Computed values

Formula  Case  Functional  Remark  Δ_rE for separately adsorbed species [eV]
the reaction Ru(cod)(CO)3* → Ru(cyclo[CCH2CH2CHCHCH2CH2CH])(CO)3* + H* on Ru(0001)  cod: 1,5-cyclooctadiene  optB88-vdW//rev-vdW-DF2  this method puts whole depositions too far uphill; a ligand is bound by another atom than usual  -0.15